Simulation summary

Task: estimate the hybrid DFT (HSE06) result for GaAlN2 (space group Pna21) (temperature: 300).
Answer: κ_L along c at 300 K (HSE06, phonon BTE) 112.69 W/(m·K)

Q: What does DFT (r2SCAN) give for KNb4O5F (space group P4/mmm)?
A: The modulus of rigidity (G) is 96 GPa and the E-modulus is 241 GPa.

Q: What does DFT (r2SCAN) give for Cu3AsO4 (space group I-42m)?
A: The calculated density is 5.69 g cm⁻³, the E_compound − E_competing phases is 157 meV per atom and the density of states at the Fermi level is 0.26 per eV per atom.

Q: What does DFT (r2SCAN) give for a (11-21)-oriented surface of HfGe2 (hafnium digermanide) (space group P6_222)?
A: The work function Φ is 4.09 eV.